{"compound": "triclinic C6H8N10O10", "space_group": "P-1", "system": "at 3 GPa", "method": "rVV10", "CBM effective mass [m_e]": 3.80}
{"compound": "tetragonal HfCdF6", "space_group": "P4/mmm", "system": "-0.75% biaxial strain in the (001) plane", "method": "r2SCAN", "strain perpendicular to the (001) plane [%]": 0.160}
{"compound": "orthorhombic MoMg3N4", "space_group": "Pmn21", "system": "-0.75% biaxial strain in the (010) plane", "method": "HSE06+BSE", "lowest direct exciton binding energy [eV]": 0.833, "E_opt (first bright exciton) [eV]": 3.841, "real part of the complex refractive index at 589 nm with excitonic effects": 2.423}
{"compound": "tetragonal LiPt8", "space_group": "I4/mmm", "system": "on the lattice of Pt8Cu", "method": "PBEsol", "electronic density of states near the Fermi level (within about 0.2 eV) [states/eV per atom]": 1.014, "Voigt–Reuss–Hill shear modulus [GPa]": 98.17, "polycrystalline Young's modulus (Hill) [GPa]": 259.9, "elastic stiffness constant C11 [GPa]": 393.4, "elastic stiffness constant C12 [GPa]": 147.5, "elastic stiffness constant C13 [GPa]": 199.0}
{"compound": "Zn3P2O8", "space_group": "P-1", "system": "-1.5% uniaxial strain along [010]", "method": "PBEsol", "computed direct band gap [eV]": 3.544}
{"compound": "trigonal Al2BN2As", "space_group": "P3m1", "method": "MACE-MPA-0 (machine-learned potential)", "remark": "without LO-TO splitting", "highest Γ-point phonon frequency [1/cm]": 1052}
{"compound": "tetragonal PtMoHf2", "space_group": "P4/mmm", "method": "r2SCAN", "bulk modulus [GPa]": 183}
{"compound": "monoclinic IrSeSO8", "space_group": "Cm", "method": "MACE-MPA-0+D3(BJ) (machine-learned potential)", "average volume per atom [Å³/atom]": 15.2}
{"compound": "Cs3Tl2GaO6", "space_group": "C2/m", "method": "HLE16", "computed band gap [eV]": 1.84}
{"compound": "MnZn4Cd2", "space_group": "I4/mmm", "method": "HSE06", "remark": "not the ground state", "ΔH_f [eV/atom]": 0.11}
{"compound": "tetragonal PtPdLa2Ge2N2", "space_group": "P-4m2", "system": "-1.6% uniaxial strain along [110]", "method": "r2SCAN", "mean transverse normal strain [%]": 0.498}
{"compound": "orthorhombic Sc3AsSeS", "space_group": "Imm2", "system": "-1.5% biaxial strain in the (001) plane, other dimensions held", "method": "MS-B86bl", "computed band gap [eV]": 0.00}
{"compound": "CsBiS2", "space_group": "R3m", "method": "r2SCAN", "lowest zone-center optical phonon frequency (negative if imaginary) [1/cm]": 36.54}
{"compound": "Ni3In", "space_group": "P63/mmc", "system": "at 16 GPa", "method": "HSE06", "magnetic moment per atom [μB per atom]": 0.40}
{"compound": "Be2Zn2STe3", "space_group": "R3m", "method": "GAM", "CBM effective mass [m_e]": 0.19}
{"compound": "orthorhombic Fe2AgSbTe4", "space_group": "Aem2", "system": "+2.4% biaxial strain in the (001) plane", "method": "PBEsol", "average volume per atom [Å³/atom]": 29.3}
{"compound": "HfSTe", "space_group": "P2/m", "method": "rev-vdW-DF2", "relative energy E_rel (reference: R-3m structure) [meV/atom]": -1.44}
{"compound": "orthorhombic Ru4OsCrV6", "space_group": "Immm", "method": "PET-OMat-S (machine-learned potential)", "ΔH_f [eV/atom]": -0.26}
{"compound": "triclinic K2BaGeSSe3", "space_group": "P1", "method": "PBEsol", "average volume per atom [Å³/atom]": 29.0}
{"compound": "BP", "space_group": "P63/mmc", "system": "-1.5% biaxial strain in the (0001) plane", "method": "rev-vdW-DF2", "directionally averaged hole effective mass (harmonic mean) [m_e]": 0.303, "energy relative to the unstrained structure [meV/atom]": 12.22, "average in-plane stress (σ_xx + σ_yy)/2 (tensile > 0) [GPa]": -7.751}
{"compound": "monoclinic silver niobate", "space_group": "C2/m", "method": "LAK", "median of the optical transition energies [eV]": 6.955}
{"compound": "SrH2F4", "space_group": "Fddd", "system": "on the lattice of CaH2F4", "method": "HSE06", "computed direct band gap [eV]": 10.42}
{"compound": "hexagonal TaNb5", "space_group": "P-62m", "method": "LAK", "remark": "doubtful: it includes the strain energy of another functional's geometry", "ΔH_f [eV/atom]": 0.34}
{"compound": "orthorhombic Ti2MgO4", "space_group": "Cmcm", "system": "+3% biaxial strain in the (001) plane", "method": "PET-OMAD-S (machine-learned potential)", "energy relative to the unstrained structure [meV/atom]": 20.00, "average in-plane stress (σ_xx + σ_yy)/2 (tensile > 0) [GPa]": 10.39}
{"compound": "monoclinic C8H4N2Se2", "space_group": "P21/c", "system": "at 1 GPa", "method": "HSE06+D3", "computed band gap [eV]": 3.62}
{"compound": "tetragonal GaRuMn2", "space_group": "P4/mmm", "system": "at 2 GPa", "method": "PBEsol", "average volume per atom [Å³/atom]": 12.7}
{"compound": "tetragonal AlNb2V3", "space_group": "P4/mmm", "method": "TM", "computed band gap [eV]": 0.00}
{"compound": "hexagonal HfSe", "space_group": "P63/mmc", "method": "MACE-MPA-0 (machine-learned potential)", "ΔH_f [eV/atom]": -1.07}
{"compound": "rhombohedral Zn2Sn3SeTe4", "space_group": "R3m", "method": "PET-OMat-S (machine-learned potential)", "ΔH_f [eV/atom]": -0.28}
{"compound": "orthorhombic Hg4MgSeTe4", "space_group": "Imm2", "method": "PBEsol", "bulk modulus [GPa]": 42}
{"compound": "trigonal Hg3Mg3Se4Te2", "space_group": "P3m1", "system": "at 2 GPa", "method": "r2SCAN0", "computed direct band gap [eV]": 1.278}
{"compound": "monoclinic Y6C2N", "space_group": "C2/m", "method": "r2SCAN", "computed band gap [eV]": 0.00}